We ran DFT-PBEsol on LaYP2 (P4/mmm) and found that its heat of formation is -1.57 eV/atom.